ZrSiC2 [P3m1], at 10 GPa | GGA-PBEsol | calculated min. direct gap: 0.732 eV
AuNb2C [R-3m] | r²SCAN | mean atomic volume: 15.0 Å^3/atom
BaSrMg2SeS3 [Pmm2] | GGA-PBEsol | bulk modulus B: 52 GPa
Al2Co2Ge [P-3m1] | r²SCAN (remark: without LO-TO splitting) | highest optical phonon frequency at Γ: 386 cm^-1